Simulation summary

crystal & symmetry & system & functional & volume [Å³ per atom] \\
\hline
tetragonal LiNaO & #129 & - & PBE & 10.6 \\
orthorhombic AuAg9In2 & #65 & at 12 GPa & PBE & 16.8 \\